Within Stillinger-Weber (force field), monoclinic ordered Zn₀.₆₂₅Cd₀.₃₇₅S (Cm) is found to have a volume of 21.6 Å3/atom. Within r2SCAN meta-GGA, In substituting for Cu (site 2 of 2) in Cu3SbS4 (Pmn21) (1 in 12) (remark: doubtful: the average over energy may be far from the value at the Fermi level itself, and can even change the other way) is found to have an electronic density of states near the Fermi level (within about 0.4 eV) of 0.292 states/eV per atom. Within DFT-LDA, a thin film exposing the (001) face of Nb (film thickness ~14 Å) is found to have an electronic density of states near the Fermi level (within about 0.2 eV) of 1.093 states/eV per atom. Within r2SCAN meta-GGA, monoclinic WPt₂Ni₂ (C2/m) is found to have a smallest interatomic separation of 2.574 Å. orthorhombic ZrRuIn (Cmcm) was studied in HSE06 hybrid DFT, where its electronic density of states near the Fermi level (within about 0.2 eV) equals 0.530 states/eV per atom. Within DFT (PBEsol), platinum on the bismuth site in tetragonal Bi₂CuO₄ (P4/ncc) (1 of 8 replaced) (remark: not the ground state; doubtful) is found to have an electronic density of states near the Fermi level (within about 0.4 eV) of 0.222 states/eV per atom, a near-EF spin polarization of -36.75 % and a total magnetic moment per cell of 3 μB. Within DD-PBE0, aluminum on the silicon site in triclinic SiSTe (P1̄) (1 of 12 replaced) (remark: doubtful) is found to have a total magnetic moment per cell of 1 μB. Within DFT (PBEsol), tetragonal Ti₄TaFe₅ (P4/mmm) is found to have a lowest optical phonon frequency at Γ (imaginary shown as negative) of 62.43 cm⁻¹. Within v2-sregTM, magnesium on the copper site in theta-Al₂Cu (doped with 25% magnesium) is found to have an electronic density of states near the Fermi level (within about 0.4 eV) of 0.313 states/eV per atom. The neutral gallium vacancy (next to 4 P) in orthorhombic Ga₄NP₂Sb (Pmm2) (32-atom supercell, elemental reference states) was studied in DFT (PBEsol), where its energy of formation equals 2.43 eV. Lead on the iridium site in A15 Mo₃Ir (doped with 25% lead) was studied in r2SCAN+rVV10, where its electronic density of states near the Fermi level (within about 0.4 eV) equals 0.860 states/eV per atom. Within DFT (PBEsol), the (10-10) surface of La3Bi2Se (P-3m1) (11.7 Å film) is found to have an average nearest-neighbor distance ⟨dNN⟩ of 3.058 Å, a slab thickness between the outermost nuclei of 10.61 Å and a smallest interatomic separation of 2.842 Å. Within HSE06 hybrid DFT, hexagonal LaPt₄Ga₆ (P6̄m2) is found to have a volume of 17.3 Å3/atom. Within DFT (PBEsol), the neutral copper vacancy in monoclinic SrRuCuO₅ (C2/c) (32-site supercell) is found to have an electronic density of states near the Fermi level (within about 0.4 eV) of 0.612 states/eV per atom. Within MACE-MPA-0 (machine-learned potential), the neutral cesium vacancy in orthorhombic CsPO₃ (Pnma) (40-atom supercell, elemental reference states) is found to have an energy of formation of 3.83 eV. Within r2SCAN meta-GGA, the (10-10) surface of AcOH (R-3m) (3.6 Å film) is found to have an ionization energy of 4.98 eV. rhombohedral CuSiAsS (R3m) was studied in PET-OMAD-S (machine-learned potential), where its bulk elastic modulus equals 82 GPa. Within DFT (PBEsol), Rb2PdCl3I (Amm2) is found to have an electron effective mass of 0.83 mₑ. The neutral chromium vacancy in cubic TaWCr₄ (F4̄3m) (24-atom supercell, elemental reference states) was studied in DFT (PBEsol), where its energy of formation equals 2.27 eV. Within r2SCAN meta-GGA, Hf3Rh4In (R-3m) is found to have an a of 4.575 Å and a unit-cell edge length c of 22.67 Å. Within r2SCAN+D3(BJ)-ATM+SOC, tetragonal MgZr₂Sn(100) surface (I4/mmm) (8.6 Å thin film) is found to have a specific surface energy of 1.54 J/m². A neutral O vacancy (next to 1 Si) in Hf2GeSiO8 (C2) (24-atom cell, from the pure elements) was studied in r2SCAN meta-GGA, where its energy of formation equals 6.42 eV. tetragonal KLi₂NiO₂ (I4/mmm) was studied in DFT (PBEsol) (remark: doubtful: the average over energy may be far from the value at the Fermi level itself, and can even change the other way), where its electronic density of states near the Fermi level (within about 0.4 eV) equals 0.438 states/eV per atom. Within HSE06 hybrid DFT, the (100) surface of LaPtGa2Al (Imm2) (17.0 Å film) (remark: doubtful: it includes the strain energy of another functional's geometry) is found to have a specific surface energy of 1.36 J/m². monoclinic ordered GaP₀.₈Sb₀.₂ (Cm) was studied in DFT (PBEsol), where its bulk elastic modulus equals 76 GPa. Within r2SCAN meta-GGA, neutral phosphorus on the aluminum site (next to 4 P) in orthorhombic GaAl₅P₃Sb₃ (Pmm2) (24-atom supercell, elemental reference states) is found to have an energy of formation of 3.17 eV. Within HSE06 hybrid DFT, CaSnGe3O9 (C2) is found to have a ΔEf of -1.99 eV atom⁻¹. Within r2SCAN meta-GGA, a neutral Mo vacancy in MoRu4Al3 (P4/mmm) (32-atom cell) is found to have an electronic density of states near the Fermi level (within about 0.4 eV) of 0.607 states/eV per atom. The (11-20) surface of Co3Zn (R-3m) (3.8 Å film) was studied in DFT (PBEsol), where its specific surface energy equals 2.40 J/m². Within PET-OMAD-S+D3(BJ) (machine-learned potential), a freestanding sheet of monoclinic Hf₃Zr₂S₅Se₅ (Cm) (1L) is found to have a ΔEf of -1.35 eV atom⁻¹. The neutral selenium vacancy (site 4 of 6) in monoclinic PdZrMoSe₆ (Cm) (27-atom supercell, elemental reference states) was studied in PET-MAD-S 1.6 (machine-learned potential) (remark: doubtful: it includes the strain energy of another functional's geometry), where its energy of formation equals 0.82 eV. Within r2SCAN+D3(BJ), tetragonal Nb₂S (P4/nmm) is found to have an electronic density of states near the Fermi level (within about 0.4 eV) of 0.542 states/eV per atom.